Crystal, Space group, Case, Method, Remark, Result
SnGeSe4, I-4, "Ga substituting for Sn, under +1.5% of biaxial strain in the (001) plane, 1 in 5", GGA-PBE, -, total magnetization of the cell 0.919 μ_B; maximum local spin moment 0.052 μ_B
rhombohedral lithium thiogallate (LiGaS₂), R3m, "neutral missing Li atom (VLi), supercell size: 28 atoms", PBE+D3, -, total magnetization of the cell 1 μ_B; maximum local spin moment 0.268 μ_B
HfSnS4, Imma, "P substituting for S (next to 1 Hf and 2 Sn), 1 in 16", r²SCAN, -, total magnetization of the cell 1 μ_B; maximum local spin moment 0.342 μ_B
hexagonal cesium calcium bromide (CsCaBr₃), P6₃/mmc, "neutral missing Ca atom (VCa), supercell size: 30 atoms", GGA-PBEsol, -, total magnetization of the cell 2 μ_B
orthorhombic MgCoGeO₄, Imma, "Al on the Ge site (AlGe), substitution level 1/4", r²SCAN, doubtful, total magnetization of the cell 0.003 μ_B; maximum local spin moment 2.558 μ_B
rhombohedral Mg₂SnGeO₆, R3, "neutral missing Ge atom (VGe), supercell size: 40 atoms", GGA-PBE, -, total magnetization of the cell 4 μ_B; maximum local spin moment 0.345 μ_B
rhombohedral Mg₂GeSiO₆, R3, "neutral missing Ge atom (VGe), supercell size: 40 atoms", GGA-PBEsol, -, total magnetization of the cell 4 μ_B; maximum local spin moment 0.448 μ_B
H4CoO2Cl2, C2/m, "Te substituting for Cl, 25% Te", r²SCAN, -, total magnetization of the cell 5 μ_B; maximum local spin moment 2.501 μ_B
beta-TaNO, P21/c, "P substituting for O, 1 in 8", BLYP, -, total magnetization of the cell 1 μ_B; maximum local spin moment 0.467 μ_B
rhombohedral nickel oxide (NiO), R-3m, "neutral interstitial Li (Liᵢ), supercell size: 28 atoms", GGA-PBE, "doubtful: the moment doesn't fit the electron count, so bands are partly filled on this k-mesh", total magnetization of the cell 0.812 μ_B; maximum local spin moment 1.312 μ_B
Na3BN2, P21/c, "neutral B vacancy, 24-atom cell", r²SCAN, -, total magnetization of the cell 0.999 μ_B
rhombohedral Cu₂PtWO₆, R-3, "neutral missing Cu atom (VCu), supercell size: 40 atoms", GGA-PBEsol, doubtful, total magnetization of the cell 1 μ_B
rhombohedral Cd₄ZnS₃Se₂, R3m, "Al on the Cd site (AlCd) (site 2 of 4), 8.33% Al doping", WC, doubtful, total magnetization of the cell 0.368 μ_B; maximum local spin moment 0.027 μ_B
rhombohedral ScIn₂AlO₆, R3, "Ge on the In site (GeIn) (site 1 of 2), 12.5% Ge doping", GGA-PBEsol, -, total magnetization of the cell 0.926 μ_B; maximum local spin moment 0.148 μ_B
tungsten diselenide (WSe₂), -, "neutral missing W atom (VW) in a sheet, supercell size: 36 atoms", LDA, "doubtful: the moment doesn't fit the electron count, so bands are partly filled on this k-mesh", total magnetization of the cell 1.454 μ_B; maximum local spin moment 0.088 μ_B
monoclinic Al₄BAs₅, Cm, "neutral missing Al atom (VAl) (site 4 of 4), supercell size: 30 atoms", r²SCAN, "doubtful: the moment doesn't fit the electron count, so bands are partly filled on this k-mesh", total magnetization of the cell 0.756 μ_B; maximum local spin moment 0.188 μ_B
monoclinic Mg₄ZnCdO₆, Pm, "neutral missing Mg atom (VMg) (site 2 of 4), supercell size: 24 atoms", r²SCAN, -, total magnetization of the cell 2 μ_B; maximum local spin moment 0.388 μ_B
Cd4S3Se, P3m1, "Au substituting for Cd (site 4 of 4), 25% Au", HSE06+D3(BJ), doubtful, total magnetization of the cell 0.125 μ_B; maximum local spin moment 0.051 μ_B
RuHf2NbO8, Cmm2, "La substituting for Hf (site 2 of 2), 1 in 4", GGA-PBE, -, total magnetization of the cell 3.001 μ_B; maximum local spin moment 1.268 μ_B
trigonal ordered In₀.₅Al₀.₅N, P3m1, "Pb on the In site (PbIn) (site 3 of 3), substitution level 1/9", LDA, -, total magnetization of the cell 0.920 μ_B; maximum local spin moment 0.116 μ_B
orthorhombic MnFe₂Al, Immm, "Cd on the Al site (CdAl), in-plane biaxial strain of +0.75%, (100) orientation (pseudocubic {110}), 1-in-8 substitution", GGA-PBEsol, "doubtful: the moment doesn't fit the electron count, so bands are partly filled on this k-mesh", total magnetization of the cell 0.702 μ_B; maximum local spin moment 2.170 μ_B
rhombohedral Li₂TaNbO₆, R3, "neutral missing Ta atom (VTa), supercell size: 40 atoms", GGA-PBEsol, -, total magnetization of the cell 5 μ_B; maximum local spin moment 0.827 μ_B
ZrO2, P42/nmc, "N substituting for O, 1 in 16", GGA-PBE, -, total magnetization of the cell 1 μ_B; maximum local spin moment 0.523 μ_B
rhombohedral ordered Mg₀.₇₅Cd₀.₂₅S, R3m, "Cu on the Cd site (CuCd), -1.5% biaxial strain in the (111) plane, 1/4 doping", GGA-PBEsol, doubtful, total magnetization of the cell 0.999 μ_B
magnesium iodide (MgI₂), -, "neutral missing Mg atom (VMg) in a sheet, supercell size: 36 atoms", LDA, "doubtful: the moment doesn't fit the electron count, so bands are partly filled on this k-mesh", total magnetization of the cell 1.815 μ_B; maximum local spin moment 0.126 μ_B
monoclinic AlNbO4, C2/m, "As substituting for O (site 2 of 4), 1 in 32", r²SCAN, doubtful, total magnetization of the cell 1 μ_B; maximum local spin moment 0.288 μ_B
orthorhombic In₃AlP₃Sb, Amm2, "neutral In-on-Sb antisite defect (InSb), supercell size: 32 atoms", LAK, "doubtful: the moment doesn't fit the electron count, so bands are partly filled on this k-mesh", total magnetization of the cell 0.667 μ_B; maximum local spin moment 0.096 μ_B
tetragonal CsY₂CAs, P4mm, "Ca on the Y site (CaY), 12.5% Ca-doped, at a (001) biaxial strain of +1% (ordered structure's axes)", GGA-PBE, doubtful, total magnetization of the cell 0.109 μ_B; maximum local spin moment 0.012 μ_B
rhombohedral ordered AlAs₀.₅Sb₀.₅, R3m, "neutral Al-on-As antisite defect (AlAs), supercell size: 28 atoms", GGA-PBE, "doubtful: the moment doesn't fit the electron count, so bands are partly filled on this k-mesh", total magnetization of the cell 0.999 μ_B; maximum local spin moment 0.062 μ_B
SnSi4C5, Cm, "neutral Si vacancy (site 3 of 4), 30-atom cell", r²SCAN, doubtful, total magnetization of the cell 2 μ_B
trigonal In₃GaTeSe₃, P3m1, "Ge on the In site (GeIn) (next to 1 In and 3 Te), substitution level 1/12", PBE+D3(BJ), "doubtful: the moment doesn't fit the electron count, so bands are partly filled on this k-mesh", total magnetization of the cell 0.556 μ_B; maximum local spin moment 0.068 μ_B
Sb4Se3Te3, Pm, "neutral Se-on-Sb antisite (next to 4 Se and 2 Te), 40-atom cell", PBE+D3(BJ), doubtful, total magnetization of the cell 0.303 μ_B; maximum local spin moment 0.058 μ_B